| Crystal | Symmetry | Theory | Result |
|---|---|---|---|
| CaSc2O4 | Pnma | DFT (r2SCAN) | net magnetic moment 0.00 μB per atom |
| Ge3WN4 | P-3m1 | DFT (r2SCAN) | density 7.49 g/cm³; energy above competing phases 17 meV/atom; cohesive energy 5.09 eV/atom; states at Fermi level 0.06 per eV per atom |
| MgRu2O6 | Pbcn | hybrid DFT (HSE06) | calculated least direct gap 1.69 eV |
| PtOF2 | Pbcn | r2SCAN+rVV10 | net magnetic moment 0.00 μB per atom |